Rb2AgNbS4 in Fddd, v_Ag defect, at the allowed chemical potentials that minimize its formation energy by r2SCAN+rVV10 with HSE06 band edges -> defect formation energy of the +1 charge state for EF at the valence band edge 0.80 eV, defect formation energy of the 0 charge state for EF at the valence band edge 1.25 eV, defect formation energy of the -1 charge state for EF at the valence band edge 2.00 eV
BaAlNbO5 in C2/c, La_Ba defect by r2SCAN with HSE06 band edges (remark: further charges may be stable; Its formation energy is below zero at every Fermi level, so either the crystal takes up this defect in bulk, or a competing phase that would limit it isn't listed) -> PL FWHM (300 K, hole capture, initial charge 0) 0.62 eV
AgCu2NbSe4 in P-42m, F on Se's site by r2SCAN+rVV10 with HSE06 band edges -> number of unpaired electrons per defect of charge +1 0.00, number of unpaired electrons per defect of charge 0 1, number of unpaired electrons per defect of charge -1 0.00
ordered Mg0.5Cd0.5Te in Pmc21, Cd_Mg defect, at the allowed chemical potentials that minimize its formation energy by r2SCAN+rVV10 with HSE06 band edges -> midgap formation energy 0.01 eV
ordered W0.25Mo0.75 (110) in Fm-3m, WMo3-terminated, with WMo3 beneath by DFT (r2SCAN) -> mean in-plane tensile surface stress 3.5 N/m
CuMg4O5 (401) in C2/m, O-terminated, with CuMg4O3 beneath by DFT (r2SCAN) -> surface relaxation Δz of the outer O atoms (relative to the slab center, outward positive) 0.04 Å
Tb3Al2 (101) in P42/mnm, Tb-terminated, with Al beneath by DFT (r2SCAN) -> surface formation energy 1.07 J/m^2
K3NbSe4 in Pnma, Ba on K's site, site 8d at 0.06 0.55 0.29, in the growth that favours it most by r2SCAN+rVV10 with HSE06 band edges (remark: further charges may be stable) -> defect formation energy of the +1 charge state for EF at the valence band edge -1.15 eV, defect formation energy of the 0 charge state for EF at the valence band edge 0.84 eV
rhombohedral DyKS<sub>2</sub> in #166, Co incorporated on the Dy sublattice, growth conditions giving the lowest defect formation energy by r2SCAN+rVV10 with HSE06 band edges (remark: further charges may be stable) -> defect formation energy of the +4 charge state for EF at the valence band edge 1.96 eV, defect formation energy of the +3 charge state for EF at the valence band edge 1.06 eV, defect formation energy of the +2 charge state for EF at the valence band edge 1.11 eV, defect formation energy of the +1 charge state for EF at the valence band edge 1.11 eV, defect formation energy of the 0 charge state for EF at the valence band edge 1.79 eV, defect formation energy of the -1 charge state for EF at the valence band edge 2.88 eV
Ba(OH)Br in Pnma, N_O defect by hybrid DFT (HSE06) -> charge-state transition level (+1/+2) referenced to the VBM 1.44 eV, charge-state transition level (+1/+2) under the CBM 4.31 eV, charge-state transition level (0/+1) referenced to the VBM 2.62 eV, charge-state transition level (0/+1) under the CBM 3.12 eV, charge-state transition level (−1/0) referenced to the VBM 3.25 eV, charge-state transition level (−1/0) under the CBM 2.50 eV
orthorhombic Si2N2O, Cu_i diffusion, charge state 0, unpaired electrons: 1 by RPA+ on r2SCAN's orbitals (remark: The program warned of lost_moment; this method missed its lab check) -> migration barrier along [0 0 1] 0.26 eV
wurtzite AlSb in P63mc, Sb_i defect by r2SCAN+rVV10 with HSE06 band edges -> PL FWHM (300 K, hole capture, initial charge -1) 0.22 eV
brannerite-type CuV2O6 in C2/m, neutral O vacancy, site 4i at 0.35 0 0.89, O-rich by DFT (r2SCAN) -> formation energy before relaxation 4.06 eV
LiLa2HO3 (101) in Immm, terminated by a half-occupied layer of LiO, with O beneath, from the bulk band edges by hybrid DFT (HSE06) -> CBM depth below vacuum 1.62 eV
BaYCuSe3 in Cmcm, H_i defect by r2SCAN+rVV10 with HSE06 band edges (remark: further charges may be stable) -> charge-state transition level (−1/+1) referenced to the VBM 1.21 eV, charge-state transition level (−1/+1) under the CBM 0.56 eV
MgBeSn2As4 in I-4, (110) surface, ending in BeSnAs2 over As and, on the other side, ending in As over MgSn by r2SCAN+rVV10 -> mean E_surf 0.84 J/m^2, energy of the lowest unoccupied surface state below the CBM 0.24 eV, tensile surface stress averaged over both faces and all in-plane directions 0.6 N/m
LaRhAl6 (001) in P4/mmm, terminated by a half-occupied layer of La, with Al beneath by DFT (r2SCAN) -> electron work function 3.26 eV
CdGaPS in R3m, P_S defect by hybrid DFT (HSE06) (remark: further charges may be stable) -> charge-state transition level (0/+1) referenced to the VBM 0.07 eV, charge-state transition level (0/+1) under the CBM 2.06 eV, charge-state transition level (−1/0) referenced to the VBM 0.52 eV, charge-state transition level (−1/0) under the CBM 1.61 eV
K3AlAs2 in P-1, vanadium atom occupying an aluminum lattice site, 2i Wyckoff site with reduced coordinates (0.17, 0.11, 0.51) by r2SCAN+rVV10 with HSE06 band edges -> ZPL position for electron capture by a center of charge +2 0.81 eV, relaxation energy for electron capture in charge state +2 0.31 eV, average phonon energy for electron capture in charge state +2 24 meV, lower limit of the Huang-Rhys parameter for electron capture at q = +2 12.6, classical ΔEb for nonradiative electron capture at charge +2 0.21 eV, emission peak energy for radiative electron capture in charge state +2 0.50 eV
ZrSnSeS3 in Pmn21 by r2SCAN+rVV10 -> area-normalized exfoliation energy 16.2 meV/Å^2, exfoliation energy 65 meV atom⁻¹, vacuum potential jump across the isolated layer 0.06 eV
K3Os(SO2)(CN)4·H2O in P-1, (001) surface, ending in H (out of NH) over H, O, 2 K, 2 N, O, 2 C, N (out of NH) and S, from the bulk band edges by hybrid DFT (HSE06) -> E_vac − E_VBM 5.44 eV
L12 Ni3Ge, Ca at infinite dilution by DFT (r2SCAN) (remark: it replaces Ge) -> enthalpy of solution at saturation 2.39 eV, solute-induced volume change 9.3 Å³ per solute atom
zinc-blende CdTe in F-43m, O_i diffusion, charge state 0 by hybrid DFT (HSE06) -> migration barrier in all three dimensions 1.06 eV
beta-Ga2O3, nearest-neighbor S_O–Zr_Ga pair by hybrid DFT (HSE06) (remark: S_O–Zr_Ga(+5) may not be converged; the host may rearrange around S_O–Zr_Ga(+5); shallow levels aren't counted) -> highest thermodynamically stable charge state 5 e
PrMnB4 (010) in Pbam, terminated by 2 B, with Pr beneath by DFT (r2SCAN) -> electron work function 3.62 eV
ordered W0.5Mo0.5O3 (010) in Amm2, terminated by a half-occupied layer of O, with WMoO2 beneath, from the bulk band edges by hybrid DFT (HSE06) -> CBM depth below vacuum 6.01 eV
diamond cubic Si, nearest-neighbor Au_Si–Se_Si pair by DFT (r2SCAN) -> lowest total energy found for defects 3.85 Å apart minus that of the nearest pair in the -1 charge state 0.84 eV, lowest total energy found for defects 4.52 Å apart minus that of the nearest pair in the -1 charge state 1.18 eV
hafnon (HfSiO4), nearest-neighbor Ti_Hf–H_i pair by hybrid DFT (HSE06) -> charge-state transition level (0/+1) referenced to the VBM 3.33 eV, charge-state transition level (0/+1) under the CBM 3.91 eV, charge-state transition level (−2/0) referenced to the VBM 5.24 eV, charge-state transition level (−2/0) under the CBM 2.00 eV, charge-state transition level (−3/−2) referenced to the VBM 6.54 eV, charge-state transition level (−3/−2) under the CBM 0.70 eV
BiRhSe in P213, As_Se defect by hybrid DFT (HSE06) -> charge-state transition level (−1/0) referenced to the VBM 0.00 eV, charge-state transition level (−1/0) under the CBM 0.70 eV
pyrite-type CdS2 in Pa-3, Br_S defect by r2SCAN with HSE06 band edges -> number of unpaired electrons per defect of charge +1 0.00, number of unpaired electrons per defect of charge 0 1, number of unpaired electrons per defect of charge -1 0.00
hexagonal La2O3 in P-3m1, diffusion of lanthanum-site yttrium via lanthanum vacancies, charge state -3 by DFT (r2SCAN) -> migration energy in the (0 0 1) plane 1.92 eV, highest TS energy among impurity hops 1.92 eV, upper limit on E_mig for 3D diffusion 2.08 eV
KNdW2O8 (11-1) in C2/m, O-terminated, with O beneath by DFT (r2SCAN) (remark: 4f levels left out) -> mean in-plane tensile surface stress 1.3 N/m